Calculated properties

At the r2SCAN level, the barium copper aluminum selenide Ba7CuAl17Se32 (P1, no. 1) shows a formation energy of -1.39 eV per atom.

According to r2SCAN+rVV10, the platinum gold selenide Pt7Au3Se20 (C2/m, no. 12) (spin polarization neglected) has a volume of 20.7 Å³ per atom.

At the r2SCAN level, the neutral N vacancy (V_N) in CrZr30TiO15N33 (P1, no. 1) shows a change of the net moment by a vacancy of 3 μB.

According to r2SCAN+U+rVV10, Ni5O8 (R-3m) has a bulk modulus of 136 GPa.